DFT results

Formula & Space group & System & Method & Remark & Result \\
\hline
aqueous cleavage of the Si-Si bond of Si(BH3⁻)(SiH3)(OH)-SiH3 (a cluster model of silicon with boron) by OH⁻ & - & 3 further explicit waters, etchant at 1 mol/L, associative path & DLPNO-CCSD(T)/CBS//B3LYP-D4 plus ωB97M-V/SMD solvation & this method missed its lab check; continuum solvation is poor at so high a charge & ΔG‡ at 25 °C (maximum rise in G from the reactants or any prior minimum) 82.6 kJ mol⁻¹; common logarithm of the transition-state theory (TST) rate per bond per second in 1 molar etchant at 25 °C -1.7 \\
ferroelectric orthorhombic hafnium dioxide & - & Ta-on-Hf substitution (Ta$_{Hf}$), net spin 0 μB at charge -3 and 1 μB at charge -4 & HISS & this method missed its lab check & (3−/4−) thermodynamic transition level above the valence band edge 6.27 eV; (3−/4−) thermodynamic transition level below the conduction band edge 0.70 eV \\
the gas-phase dissociative electron attachment e⁻ + Cu(acac)(N2) → Cu(N2) + acac⁻ & - & acac: acetylacetonato & r²SCAN-D4//ωB97X-D3(BJ) & not checked against measurements; a ligand is only loosely held, with no true bond & 0 K thermochemical limit for the reaction 1.90 eV \\
gas-phase dissociation AuMe(PH3)⁺ → AuMe⁺ + PH3 & - & - & ωB97M-V//ωB97X-D3(BJ) & not checked against measurements & dissociation energy D_0 2.31 eV \\
the gas-phase ion-pair formation e⁻ + Ti(C5Me5)(OMe)3 → Ti(C5Me5)(OMe)2⁺ + OCH3⁻ + e⁻ & - & - & ωB97M-V//ωB97X-D3(BJ) & not checked against measurements & 0 K thermochemical limit for the reaction 8.07 eV \\
TiAlN$_{2}$ & I4$_{1}$/amd & O trapped at a vacancy of Ti, O next to 1 N and 1 Al, one Al atom moved from its own site to a site of Ti, host N displaced off the lattice sites, including the vacancy's formation, O taken from O2 gas, removed Ti referred to the pure element & PBEsol on rescaled r²SCAN geometries & not checked against measurements; a site further from the vacancy may bind it more & solution energy without ZPE correction 3.46 eV; E$_{sol}$ incl. r2SCAN ZPE 3.51 eV \\
zinc-blende SiGe & - & Rh-on-Si substitution (Rh$_{Si}$), an ordered alloy, in its lowest form at each charge & hybrid DFT (HSE06) & the same atoms are lower as another defect; the spin is unsure; not checked against measurements & minimum principal component of the elastic dipole tensor, charge state -1, Fermi level at the valence band maximum (positive for expansion) -7.8 eV; intermediate principal component of the defect elastic dipole in charge state -1, Fermi energy at the valence-band maximum, positive for a defect that expands the host -6.3 eV; P$_{1}$ in the -1 charge state for E$_{F}$ = E$_{v}$ (elastic dipole principal values ordered P$_{1}$ ≥ P$_{2}$ ≥ P$_{3}$, positive for dilatation of the crystal) 9.8 eV \\
gas-phase dissociative electron attachment e⁻ + WO2(OH)(OtBu) → WO(OH)(OtBu) + O⁻ & - & - & ωB97M-V//ωB97X-D3(BJ) & not checked against measurements & 0 K thermochemical limit for the reaction 5.33 eV \\